DFT results

[r2SCAN on HSE06 geometries] monoclinic HfO2 (P21/c), Mo-for-Hf substitution, charge -1, spin 3/2, about C1 symmetry, nucleus: Mo with 6 O at 2.02 to 2.24 Å, part of the defect and with the most spin (remark: transition-metal guests' couplings missed their lab check; the orbital term is left out, and may be large): isotropic ⁹⁵Mo hyperfine coupling a = 88.7 MHz, axial ⁹⁵Mo hyperfine coupling b (A∥ = a + 2b) = -1.85 MHz